First-principles data

1. TiTaC$_{2}$ [P4mm]: optB88-vdW density of electronic states g(E) within roughly 0.4 eV on either side of the Fermi level 0.296 states/eV per atom
2. Ag4BC [P4/mmm]: HSE06 hybrid DFT density of electronic states g(E) within roughly 0.4 eV on either side of the Fermi level 0.393 states/eV per atom
3. Pt$_{3}$C [R$\bar{3}$c]: r²SCAN+rVV10 density of electronic states g(E) within roughly 0.4 eV on either side of the Fermi level 0.443 states/eV per atom
4. BaSr$_{3}$ZnAu [Pmm2]: r2SCAN meta-GGA density of electronic states g(E) within roughly 0.4 eV on either side of the Fermi level 1.109 states/eV per atom, largest normal-mode wavenumber at the simulation cell's Brillouin-zone center 118.5 cm-1
5. La3SnO [Pm-3m]: BLYP density of electronic states g(E) within roughly 0.4 eV on either side of the Fermi level 1.051 states/eV per atom
6. CrReFeAl [Pmmm]: r2SCAN meta-GGA density of electronic states g(E) within roughly 0.4 eV on either side of the Fermi level 0.799 states/eV per atom, largest normal-mode wavenumber at the simulation cell's Brillouin-zone center 443.5 cm-1
7. ordered In$_{0.5}$Ga$_{0.5}$Al$_{2}$N$_{2}$P [Cm]: DFT (PBEsol) density of electronic states g(E) within roughly 0.4 eV on either side of the Fermi level 0.088 states/eV per atom, shear modulus (VRH average) 56.47 GPa, Young's modulus E in the Hill approximation 147.7 GPa, largest normal-mode wavenumber at the simulation cell's Brillouin-zone center 704.8 cm-1, mixing enthalpy with respect to P3m1 InAl$_{2}$N$_{2}$P and P3m1 GaAl$_{2}$N$_{2}$P -1.887 meV per atom, Poisson's ratio ν$_{H}$ in the Hill approximation 0.308
8. Ba$_{2}$Ca$_{2}$GaSn [P$\bar{1}$]: HSE06 hybrid DFT density of electronic states g(E) within roughly 0.4 eV on either side of the Fermi level 0.623 states/eV per atom, largest normal-mode wavenumber at the simulation cell's Brillouin-zone center 168.0 cm-1, mixing enthalpy with respect to C2/m BaCaGa and C2/m BaCaSn -7.998 meV per atom